First-principles data

| Compound | Symmetry | Case | Method | Remark | Result |
|---|---|---|---|---|---|
| manganese distannide (MnSn2) | I4/mcm | Mn-site Mo, 12.5% Mo substitution | LDA | - | density of states N(E) averaged over approximately EF ± 0.4 eV 0.659 states/eV per atom; spin polarization ratio near the Fermi energy -16.68 %; net μ_spin per cell 17.63 Bohr magnetons; maximum site-projected spin moment 3.134 Bohr magnetons |
| Si2GeSn | P3m1 | - | revTPSS | doubtful: the average over energy may be far from the value at the Fermi level itself, and can even change the other way | density of states N(E) averaged over approximately EF ± 0.4 eV 0.136 states/eV per atom |